monolayer α-In2Se3 (tetrahedral In down) on Ta(111) was studied in r2SCAN+rVV10 with HSE06 band edges (remark: the sheet didn't stay whole; this method failed a lab check: a barrier's change between two contacts, against spectra), where its n-type barrier height equals -0.111 eV and its p-type barrier height equals 1.649 eV. interfacial carbon impurity on silicon lattice sites, Pt₂Si(001) on Si(001) (incorporated dose: 1.69x10^14 at/cm2) was studied in DFT-r2SCAN (remark: another sort of site lies lower; a lone dopant may differ; an idealized interface; this method failed its lab check), where its electron barrier height equals 0.27 eV and its hole Schottky barrier height equals 0.51 eV. NiB on ZnO(101̄0) was studied in DFT-r2SCAN, where its interfacial energy equals 0.85 J/m^2. a cubic Ir(111)/hexagonal BeO(0001)A junction was studied in r2SCAN+rVV10, where its smallest cross-interface atomic separation equals 2.43 Å and its interfacial dipole shift equals 2.06 eV. the amorphous-SiO₂/mostly crystalline HfO₂ interface with a layer of calcium oxide was studied in r2SCAN with HSE06's opening (remark: a learned potential made the glass), where its calculated slab band gap equals 4.898 eV. Within DFT-HSE06, Na as an interstitial at the interface of Si0.75Ge0.25 on Si(110) (1.19×10¹⁴ per cm²) (remark: the alloy is an ordered stand-in) is found to have a dopant segregation energy (interface minus Si bulk) of -0.15 eV, an E(solute at interface) − E(solute in bulk Si₀.₇₅Ge₀.₂₅) of 0.01 eV and a site energy inside Si₀.₇₅Ge₀.₂₅ with respect to that inside Si of -0.16 eV. Within r2SCAN with HSE06 band edges, PdSi on c-BN(001) (remark: this method failed its lab check) is found to have an n-type barrier height of 2.42 eV and a p-type barrier height of 3.36 eV. Within DFT-r2SCAN, amorphous Zr₀.₇Sc₀.₃O₁.₁₃N₀.₄₈ on a GaN substrate (remark: a learned potential made the glass) is found to have a dielectric layer mass density of 4.963 g/cm3 and an optical dielectric constant of the insulator of 5.493. Within r2SCAN+rVV10, P-4m2 Si3Ge(112) [diamond structure (110)] on P-4m2 Ga2AsP(112) [zincblende (110)] is found to have a work of separation of 2.53 J/m^2, a min. cross-interface atomic distance of 2.29 Å and a potential step due to the interface dipole of 0.14 eV. the crystalline MoRe/amorphous ZrO₂ interface, interfacial oxygen 7 nm⁻² was studied in r2SCAN with HSE06 band edges (remark: a learned potential made the glass; doubtful), where its p-type barrier height equals 3.356 eV. Er₅Ga₃ on GaN(0001̄) was studied in r2SCAN with HSE06 band edges (remark: this method failed its lab check; 4f levels left out), where its n-type barrier height equals 0.24 eV and its p-type barrier height equals 2.91 eV. trigonal Nd₂O₃(0001)/rhombohedral Sr₂NI(0001) was studied in r2SCAN+rVV10 with HSE06 band edges (remark: 4f levels left out), where its ΔE_v (Nd₂O₃ relative to Sr₂NI) equals -0.16 eV and its ΔE_c (Nd₂O₃ relative to Sr₂NI) equals 2.31 eV.